Compound & Space group & System & Functional & Remark & Result \\
\hline
bare Ir(111) slab & - & O atom (in C5H7O2; bonded to C, and to Ir of the surface; O-C 1.25 Å, O-surface Ir 2.14 Å) of the adsorbed product of the step Cu(acac)2 → Cu(acac)* + acac*, adsorbed at an areal density of 0.98/nm² & PBEsol ΔSCF on r²SCAN+rVV10 geometries & its lab check passed, but had no case like this; the product may have lower forms & O 1s BE (vs. E$_{F}$, one-point calibration to experiment) 531.36 eV \\
diamond-cubic Ge & - & Fe$_{Ge}$, minimum-energy configuration at every charge state & HSE06 hybrid DFT & - & minimum principal component of the elastic dipole tensor, charge state -2, Fermi level at the valence band maximum (positive for expansion) 1.8 eV; second-largest principal value of the elastic dipole tensor P$_{ij}$ at q = -2 with the Fermi level at the valence band edge (positive sign for expansion) 1.8 eV; highest elastic dipole principal value for the defect with charge -2, Fermi level at the top of the valence band (expansion positive) 2.9 eV \\
m-ZrO$_{2}$ & - & (C$_{O}$ + Ti$_{Zr}$) complex, charge +1, spin 1/2, on the O site with 3 Zr at a mean 2.09 Å, about C1 symmetry, nucleus: O with 1 C at 1.37 Å, 1 Ti at 2.06 Å and 2 Zr at 2.38 to 2.61 Å, 1.37 Å from the atom with the most spin & HSE06 hybrid DFT & this charge is never the stable one & smallest-magnitude principal value of the ¹⁷O hyperfine tensor 2.55 MHz; intermediate-magnitude principal value of the ¹⁷O hyperfine tensor 5.47 MHz; largest-magnitude principal value of the ¹⁷O hyperfine tensor -54.2 MHz; core correction A$_{1c}$ to the ¹⁷O Fermi-contact hyperfine coupling 15.7 MHz \\
4-atom tungsten cluster adsorbed on the α-cristobalite SiO$_{2}$(101) surface bearing 2.4 trimethylsiloxy and 2.4 OH groups per nm² & - & prior to any reaction with the substrate & rev-vdW-DF2 & the same calculation in r2SCAN+rVV10 missed its lab check; may include a change of the surface itself; an atom lies within the surface; rests on an intact structure that is metastable against reacting with the surface; the flat form isn't level & E$_{upright}$/heaped − E$_{flat}$ -0.48 eV \\
3C-SiC & - & Ag$_{Si}$, 3C polytype, charge 0, spin 3/2, about Td symmetry, nucleus: Si with 4 C at 1.89 Å, 4.36 Å from the atom with the most spin, mean of 6 alike & HSE06 hybrid DFT & - & Voronoi atomic spin population ρ 0.000 electrons \\
isolated Rh adatom on Au(111) & - & - & transition-state theory on r²SCAN+rVV10 & this method missed its lab check on barriers; functionals disagree on its spin; only a scale, as the barrier is under 3 kT & adatom hop rate per path along the easy diffusion direction at 250 °C 2.4e+11 s⁻¹; adatom hop rate per path along the easy diffusion direction at 400 °C 4.1e+11 s⁻¹ \\
bare amorphous Al2O3 & - & etch step CH3F(g) → CH3 (on 1 O) + F (on 1 Al), with the surface's O-Al and O-Al formed, and O-Al parted (CH3F breaking its C-F bond), 1.11 nm² cell & r²SCAN+rVV10 & one patch of a glass that a learned potential made & outward dipole moment of the cell with the products adsorbed, relative to the unreacted surface -0.29 e Å \\
gaseous NiCpH & - & name: (cyclopentadienyl)hydridonickel & binary-encounter-Bethe (BEB) theory on G0W0 levels//ωB97X-D3(BJ) & not checked against measurements & total cross section for ionization by electron impact at 10 eV 0.266 Å²; total cross section for ionization by electron impact at 12 eV 1.07 Å²; total cross section for ionization by electron impact at 15 eV 2.59 Å²; total cross section for ionization by electron impact at 20 eV 5.53 Å²; total cross section for ionization by electron impact at 30 eV 10.0 Å²; total cross section for ionization by electron impact at 50 eV 14.0 Å² \\
the reaction Ru(CO)4* → Ru(CO)3* + CO* on Ru/Si-terminated CsCl-type RuSi(110) precovered with 5.1 Cl per nm² & - & 0.97 nm² cell & harmonic transition-state theory on optB88-vdW//rev-vdW-DF2 & the same calculation in rev-vdW-DF2 missed its lab check on clean surfaces' barriers; the layer rearranges into a higher form than its reference, and a lower one may exist; the barrier may be too high, as the path starts above the reactants' lowest state; the saddle has no imaginary mode on a rigid slab; may be too fast, as any rise to the separated fragments isn't counted & decadic logarithm of the forward rate coefficient in s⁻¹ at 200 °C 4.1; decadic logarithm of the forward rate coefficient in s⁻¹ at 300 °C 5.5; decadic logarithm of the forward rate coefficient in s⁻¹ at 400 °C 6.5 \\
zinc-blende InP & No. 216 & Cu$_{In}$, spin-polarized, total moment 1 μB at charge state -1 and 0 μB at charge state -2 & DD-r²SCAN & such values missed their lab check & vertical emission energy for radiative electron capture at charge state -1 0.61 eV; Franck-Condon photoionization energy for electron release from charge -2 0.85 eV; vertical emission energy for radiative capture of a hole by the defect in charge state -2 0.63 eV; vertical valence-band-to-defect transition energy, initial charge -1 0.87 eV \\
the reaction HCN* → CH* + N* on Si/Ti-terminated Ti5Si3(0001) & - & - & harmonic transition-state theory on optB88-vdW//rev-vdW-DF2 & the same calculation in rev-vdW-DF2 missed its lab check on barriers; the program warned about an electronic state; an adsorbed atom has sunk below the surface & base-10 logarithm of the per-site reverse rate constant in s⁻¹ at 300 °C and unit coverages -20.8 \\
reaction ScCp3* → Sc(cyclo[CCHCHCHCH])Cp2* + H* on Al/Sc-terminated Al3Sc(111) precovered with 6.9 H per nm² & - & supercell area of 2.03 nm² & rev-vdW-DF2 & this method missed its lab check on clean surfaces' barriers; the surface itself rearranges; the search may have missed a lower arrangement of the layer; any barrier to entering the layer is left out; only an estimate, as no saddle converged & TS energy vs. gas-phase reactant -0.37 eV \\
clean β-Si$_{3}$N$_{4}$ (0001) surface after reconstruction & - & one impact of a neutral 25 eV Br atom, normally incident, aimed 1.78 Å from N at depth 0.8 Å and 0.46 Å from Si at depth 1.9 Å, substrate temperature 0 K, depths relative to the highest substrate atom, negative above it & r²SCAN molecular dynamics & one trajectory, not a mean & projectile kinetic energy at 54.4 fs 1.16 eV; projectile kinetic energy at 95.7 fs 1.03 eV; projectile kinetic energy at 193.9 fs 4.01 eV; projectile kinetic energy at 309.4 fs 2.44 eV; projectile kinetic energy at 443.6 fs 1.81 eV; projectile kinetic energy at 575.5 fs 0.27 eV \\
ZrO$_{2}$ (polar orthorhombic Pca2₁) doped with Y on 12.5% of the cation sublattice and charge-balanced by vacancies on 3.12% of O sites & - & (001)-oriented film, ε = -2% (biaxial), one Zr$_{28}$Y$_{4}$O$_{62}$ special quasirandom structure, monodomain, x1 along the long cell axis, x3 along P referenced to fluorite & DFT (PBEsol) & not checked against measurements; a more distorted form of the stress-free polar phase is lower; linear only in small strains; functionals disagree widely & effective d$_{33}$ of a film clamped by its substrate, along the film normal 1.72 pm/V \\
aqueous reaction in which H$_{2}$O$_{2}$ combined with HCl oxidizes the silicon–silicon bond of Si(SiH$_{3}$)$_{2}$F-SiH$_{3}$ (a molecular model of silicon) & - & +3 explicit H2O, [preassociated etchant] = 1 M, one-step oxidation & ωB97M-V/SMD//B3LYP-D4 & this method missed its lab check & gas-phase ΔE$_{el}$ part of the activation Gibbs energy at 25 °C 91.0 kJ mol⁻¹; implicit solvation contribution to the free energy barrier at 25 °C -44.1 kJ mol⁻¹; ZPE correction to the activation free energy at 25 °C 0.9 kJ mol⁻¹; thermal enthalpy term ΔH‡_therm of the Gibbs energy of activation at 25 °C -0.3 kJ mol⁻¹; −TΔS contribution to ΔG‡ at 25 °C 55.9 kJ mol⁻¹ \\
Ru & P63/mmc & C-H pair (interstitial C and interstitial H), 96-site supercell, 2.74 Å apart, sharing 2 host neighbours, C beside 6 Ru, H beside 6 Ru & r2SCAN meta-GGA & not checked against measurements & pair binding energy (positive when binding is favorable) -0.060 eV \\